Q: What does MACE-MPA-0 (machine-learned potential) give for an isolated sheet of SnBrI (on the lattice of PbBrI) (remark: without LO-TO splitting)?
A: The highest Γ-point phonon frequency is 140 cm^-1.

Q: What does r2SCAN+rVV10 give for Zr2Si4C5Ge in P3m1?
A: The mean atomic volume is 13.1 A^3/atom.

Task: estimate the GGA-PBE result for an isolated sheet of TiO<sub>2</sub> (titanium dioxide) (remark: doubtful: it includes the strain energy of another functional's geometry).
Answer: ΔE<sub>f</sub> -2.89 eV atom⁻¹

Task: estimate the GGA-PBEsol result for CsAlO<sub>2</sub> (cesium aluminate) in Fd-3m.
Answer: compression modulus 98 GPa